First-principles data

- decomposition of adsorbed CCCCC to adsorbed CCCC and adsorbed atomic carbon on the Ru(10-15) surface: rev-vdW-DF2 (remark: this method missed its lab check) ETS − EIS, with the adsorbed reactant as initial state 1.06 eV
- reaction Mo((CH3)3CN)2(N(CH3)2)2* → Mo(CH3C(CH2)(CH3)N)((CH3)3CN)(N(CH3)2)2* + H* on Mo(110) precovered with 2.3 (CH3)3CN per nm², in-plane cell area 1.75 nm²: RPBE//rev-vdW-DF2 (remark: the reactant is unbound in this method, so this means little) ETS − EIS, with the adsorbed reactant as initial state 0.65 eV